First-principles data

In$_{2}$ZnGeN$_{4}$ [Pmn2$_{1}$, no. 31], temperature: 600, bands: hse06, carriers: electrons, doping: 19; strained cells' stresses (r2SCAN); longitudinal modulus, as AMSET was given it 254 GPa
Y$_{2}$TeS$_{2}$ [Pnma, no. 62]; hybrid DFT (HSE06); calculated least direct gap 0.75 eV; density 5.09 g/cm³; energy above competing phases 74 meV/atom
ZnCu$_{2}$ [P-3m1, no. 164], (01-11)-oriented surface; DFT (r2SCAN); work function 4.78 eV
Bi$_{2}$Nd$_{3}$Se [P-3m1, no. 164]; r2SCAN+rVV10; bulk modulus 64 GPa
Fe$_{3}$Ge$_{2}$ [R-3m, no. 166], (01-12)-oriented surface; DFT (r2SCAN); surface energy 1.45 J/m2
Ga$_{2}$Co$_{2}$Ge [P-3m1, no. 164]; DFT (r2SCAN); energy of formation -0.15 eV/atom
TiHf$_{3}$Pb$_{4}$O$_{12}$ [Pm, no. 6]; r2SCANh; static permittivity 66.4
Co2Al3 [I4/mmm], (107) surface; DFT (r2SCAN); surface energy 1.92 J/m2